First-principles data

formula  space group  theory  result
Sr3Ta4O12  Im-3  r2SCAN meta-GGA  ε2^inter(3 eV) 0.14; ε2^inter(5 eV) 1.8
orthorhombic AuTe2Cl  Cmcm  r2SCAN+rVV10  total solar absorptance of an opaque surface 54 %; luminous transmittance T_lum for a 10 nm thin film 27 %; spectral width of the indefinite-permittivity range 0.00 eV; average imaginary part of the interband relative permittivity (800–2500 nm) 14
Ni2Zn2Al  Imma  r2SCAN meta-GGA  N_3d(EF) of Ni in states/(eV·Ni atom) 0.50; N_3d(EF) of Zn in states/(eV·Zn atom) 0.008; N_3p(EF) of Al in states/(eV·Al atom) 0.41
Ti3CSe3  P21/m  r2SCAN meta-GGA  compression modulus 64 GPa